monoclinic HfO2 in P21/c, C on O's site next to C on O's site by DFT-r2SCAN (remark: C_O–C_O(+6) may not be converged; a level of C_O–C_O may be missing) -> metastable (7+/6+) CTL above the VBM -0.58 eV, metastable (6+/5+) CTL above the VBM 1.99 eV
α-tin(II) oxide in P4/nmm, Ga–Y defect pair (Ga_Sn–Y_Sn) by DFT-r2SCAN -> metastable (2+/1+) CTL above the VBM 0.14 eV, metastable (1+/0) CTL above the VBM 0.02 eV
c-boron monoarsenide, Be–H defect pair (Be_B–H_i) by DFT-HSE06 -> metastable (0/1−) CTL above the VBM 1.61 eV, metastable (0/1−) CTL below the CBM 0.21 eV, metastable (1−/2−) CTL above the VBM 1.38 eV, metastable (1−/2−) CTL below the CBM 0.45 eV
anatase titanium(IV) oxide, vacancy–H defect pair (Vac_Ti–H_i) by DFT-r2SCAN (remark: the host may rearrange around v_Ti–H_i(0)) -> metastable (0/1−) CTL above the VBM 1.13 eV
monoclinic ZrO2 in P21/c, C on O's site next to Y on Zr's site by DFT-HSE06 (remark: C_O–Y_Zr(+5) may not be converged) -> metastable (5+/4+) CTL above the VBM 3.17 eV, metastable (5+/4+) CTL below the CBM 2.04 eV
wurtzite AlN in P63mc, O on N's site next to O on N's site by PBE0 -> metastable (0/1−) CTL above the VBM 5.86 eV, metastable (1−/2−) CTL above the VBM 5.82 eV
beta-trisilicon tetranitride, Al–O defect pair (Al_Si–O_i) by DFT-r2SCAN -> metastable (1−/2−) CTL above the VBM 2.51 eV
indium gallium zinc oxide (InGaZnO4) in P2/m, O vacancy defect (Vac_O), ordered alloy by DFT-HSE06 -> metastable (2+/1+) CTL above the VBM 2.71 eV, metastable (2+/1+) CTL below the CBM 0.27 eV, metastable (1+/0) CTL above the VBM 2.34 eV, metastable (1+/0) CTL below the CBM 0.64 eV
alpha-Al2O3 in R-3c, Ge on Al's site next to Zn on Al's site by PBE0 (remark: some electrons of Ge_Al–Zn_Al(-4) may be the host's own; Ge_Al–Zn_Al(-4) may not be converged) -> metastable (3−/4−) CTL above the VBM 8.44 eV
zircon-type hafnium(IV) silicate, Si-site P (P_Si) by DFT-HSE06 (remark: some electrons of P_Si(-3) may be the host's own) -> metastable (2−/3−) CTL above the VBM 5.81 eV, metastable (2−/3−) CTL below the CBM 1.43 eV
α-quartz GeO2 in P3121, F on O's site next to F on O's site by DFT-r2SCAN -> metastable (2+/1+) CTL above the VBM 2.76 eV, metastable (1+/0) CTL above the VBM 1.68 eV, metastable (1−/2−) CTL above the VBM 4.04 eV
bixbyite scandium(III) oxide, Si–H defect pair (Si_Sc–H_i) by DFT-HSE06 -> metastable (2+/1+) CTL above the VBM 4.92 eV, metastable (2+/1+) CTL below the CBM 0.77 eV, metastable (1+/0) CTL above the VBM 2.53 eV, metastable (1+/0) CTL below the CBM 3.17 eV, metastable (0/1−) CTL above the VBM 5.60 eV, metastable (0/1−) CTL below the CBM 0.09 eV
hexagonal lanthanum(III) oxide, Ge–O defect pair (Ge_La–O_i) by DFT-HSE06 (remark: the host may rearrange around Ge_La–O_i(-3)) -> metastable (2−/3−) CTL above the VBM 2.76 eV, metastable (2−/3−) CTL below the CBM 2.55 eV
alpha-quartz SiO2 in P3221, vacancy of O next to a vacancy of O by DFT-r2SCAN -> metastable (1+/0) CTL above the VBM 1.33 eV
bixbyite yttrium(III) oxide, Hf–N defect pair (Hf_Y–N_O) by DFT-r2SCAN (remark: Hf_Y–N_O(+5) may not be converged) -> metastable (5+/4+) CTL above the VBM 0.19 eV
4H-carborundum, S–N defect pair (S_C–N_i) by DFT-r2SCAN -> metastable (1+/0) CTL above the VBM 2.43 eV, metastable (0/1−) CTL above the VBM 2.34 eV
hexagonal gallium mononitride, Li–P defect pair (Li_Ga–P_N) by DFT-HSE06 (remark: Li_Ga–P_N(+2) can rearrange into a lower defect; Li_Ga–P_N can rearrange into a lower defect) -> metastable (2+/1+) CTL above the VBM 1.72 eV, metastable (2+/1+) CTL below the CBM 1.48 eV
β-gallia in C2/m, C–Zn defect pair (C_O–Zn_Ga) by DFT-r2SCAN -> metastable (4+/3+) CTL above the VBM 0.37 eV, metastable (3+/2+) CTL above the VBM 2.40 eV, metastable (2+/1+) CTL above the VBM 1.98 eV, metastable (1+/0) CTL above the VBM 1.43 eV
alpha-beryllium monoxide, Li–vacancy defect pair (Li_Be–Vac_O) by DFT-HSE06 -> metastable (1−/2−) CTL above the VBM 9.27 eV, metastable (1−/2−) CTL below the CBM 0.31 eV
ordered Hf0.5Zr0.5O2 in Pc, Si–Ta defect pair (Si_Hf–Ta_Hf), ordered alloy by PBE0 (remark: some electrons of Si_Hf–Ta_Hf(-4) may be the host's own; Si_Hf–Ta_Hf(-4) may not be converged) -> metastable (3−/4−) CTL above the VBM 5.71 eV
cubic cadmium(II) telluride, Ag–Na defect pair (Ag_Cd–Na_Cd) by DFT-r2SCAN -> metastable (0/1−) CTL above the VBM 0.21 eV, metastable (1−/2−) CTL above the VBM 0.48 eV
rutile tin(IV) oxide, Ta–vacancy defect pair (Ta_Sn–Vac_Sn) by DFT-r2SCAN (remark: the host may rearrange around Ta_Sn–v_Sn(0); Ta_Sn–v_Sn can rearrange into a lower defect) -> metastable (0/1−) CTL above the VBM 0.99 eV